Formula & Space group & Case & Theory & Remark & Result \\
\hline
LaTh2SbTe2 & P-3m1 & (01-12) surface & RPBE & - & RPBE-calculated adsorption energy E_ads for OH -1.72 eV \\
rhombohedral Mg2VB5 & #166 & (0001) slab & RPBE & - & RPBE-calculated adsorption energy E_ads for OH -1.57 eV; energy of chlorine adsorption with the revised Perdew–Burke–Ernzerhof (RPBE) functional -1.61 eV; RPBE adsorption energy difference ΔE_Cl − ΔE_OH -0.04 eV \\
tetragonal Ca2PdAu & #123 & (1 1 0) slab & RPBE & relaxed again to a volume 8% larger than its try's & RPBE-calculated adsorption energy E_ads for OH -1.33 eV; RPBE-calculated adsorption energy E_ads for H2O -0.53 eV; ΔE_OH* − ΔE_H2O* calculated with RPBE -0.80 eV \\
cubic CrO2 & #205 & (1 1 1) slab, slab: large & RPBE & - & RPBE-calculated adsorption energy E_ads for OH 1.20 eV; RPBE-calculated adsorption energy E_ads for OOH 4.22 eV; ΔE_OH* − ΔE_OOH* calculated with RPBE -3.01 eV \\
Mg29Hf6BiN4 & P3m1 & (0001) surface & RPBE & - & RPBE-calculated adsorption energy E_ads for OH -1.09 eV \\
tetragonal TaMnGa4Al2 & #115 & (1 1 2) slab, slab: large & RPBE & - & RPBE-calculated adsorption energy E_ads for OH -0.71 eV \\
monoclinic Pd7AuO12 & #10 & (0 0 1) slab, slab: large & RPBE & - & RPBE-calculated adsorption energy E_ads for OH 0.97 eV; RPBE-calculated adsorption energy E_ads for OOH 4.13 eV; ΔE_OH* − ΔE_OOH* calculated with RPBE -3.16 eV \\
hexagonal WPd2Ag & #194 & (0001) slab & RPBE & - & RPBE-calculated adsorption energy E_ads for OH 0.63 eV \\
orthorhombic CsPt2Ge2 & #69 & (0 0 1) slab & RPBE & relaxed again to a b axis 6% longer than its try's & RPBE-calculated adsorption energy E_ads for OH -0.07 eV \\
triclinic Ru4Ir6Sb11Te9 & #1 & (0 0 1) slab & RPBE & - & RPBE-calculated adsorption energy E_ads for OH 0.98 eV; RPBE-calculated adsorption energy E_ads for OOH 4.02 eV; ΔE_OH* − ΔE_OOH* calculated with RPBE -3.03 eV \\
monoclinic NbRh3Ga2 & #11 & (0 0 1) slab & RPBE & - & RPBE-calculated adsorption energy E_ads for OH 0.47 eV \\
AgPd7O12 & P2/m & (001) surface, slab: large & RPBE & - & RPBE-calculated adsorption energy E_ads for OH 1.32 eV; RPBE-calculated adsorption energy E_ads for OOH 4.22 eV; ΔE_OH* − ΔE_OOH* calculated with RPBE -2.9 eV \\
UPt3 & P63/mmc & (0001) surface & RPBE & - & RPBE-calculated adsorption energy E_ads for OH -0.98 eV \\
hexagonal NiTa3S6 & #182 & (0001) slab, slab: large & RPBE & - & RPBE-calculated adsorption energy E_ads for OH 0.11 eV \\
orthorhombic CsPd3Se3 & #69 & (0 0 1) slab, slab: large & RPBE & relaxed again to a c axis 8% longer than its try's & RPBE-calculated adsorption energy E_ads for OH 1.26 eV; RPBE-calculated adsorption energy E_ads for OOH 4.27 eV; ΔE_OH* − ΔE_OOH* calculated with RPBE -3.02 eV \\
orthorhombic Pd3As2Se4 & #61 & (0 0 1) slab, slab: large & RPBE & relaxed again to a volume 9% larger than its try's & RPBE-calculated adsorption energy E_ads for OH 0.85 eV; RPBE-calculated adsorption energy E_ads for OOH 4.21 eV; ΔE_OH* − ΔE_OOH* calculated with RPBE -3.36 eV \\
cubic Mn3AlC & #221 & (1 0 0) slab & RPBE & - & RPBE-calculated adsorption energy E_ads for OH -0.65 eV \\
cubic CsAu4Sb12 & #204 & (3 1 0) slab, slab: large & RPBE & - & RPBE-calculated adsorption energy E_ads for OH 0.11 eV; RPBE-calculated adsorption energy E_ads for OOH 3.44 eV; ΔE_OH* − ΔE_OOH* calculated with RPBE -3.33 eV \\
orthorhombic RhPt4Ga2 & #72 & - & RPBE & +0.41 eV and +0.15 eV on other faces & RPBE-calculated adsorption energy E_ads for OH 0.12 eV \\
hexagonal CsTa14Si14N35 & #174 & (0001) slab, slab: large & RPBE & - & RPBE-calculated adsorption energy E_ads for OH 0.51 eV; RPBE-calculated adsorption energy E_ads for H2O -0.51 eV; ΔE_OH* − ΔE_H2O* calculated with RPBE 1.02 eV \\
TaPt10Cu4 & I4/m & slab: large & RPBE & −0.94 eV on another face & RPBE-calculated adsorption energy E_ads for OH 0.80 eV \\
monoclinic NaPd7O12 & #10 & (0 0 1) slab, slab: large & RPBE & - & RPBE-calculated adsorption energy E_ads for OH 0.66 eV; RPBE-calculated adsorption energy E_ads for OOH 3.68 eV; ΔE_OH* − ΔE_OOH* calculated with RPBE -3.01 eV \\
NbZn2Al & P4/mmm & (111) surface & RPBE & - & RPBE-calculated adsorption energy E_ads for OH -0.91 eV \\
cubic ScHf3Pt4Ge4 & #215 & (1 1 0) slab & RPBE & - & RPBE-calculated adsorption energy E_ads for OH -1.79 eV; RPBE-calculated adsorption energy E_ads for CO -1.37 eV; ΔE_OH* − ΔE_CO* calculated with RPBE -0.42 eV \\